DFT results

CuPt-ordered AlAs2Ga by PBEsol -> hole effective mass mh* harmonically averaged over directions 0.177 mₑ
CsLuS2 (P63/mmc), +1.5% (0001) biaxial strain by PBEsol -> lattice strain perpendicular to the (0001) planes -0.812 %
FeTaSe4, sheet by PET-MAD-S 1.6 (machine-learned potential) (remark: without LO-TO splitting) -> highest optical phonon frequency at Γ 310 cm-1
NbMoN2 (P-3m1), -3% uniaxial strain along [0001], other dimensions held by PBEsol (remark: doubtful) -> ΔE vs. the undeformed cell 25.77 meV/atom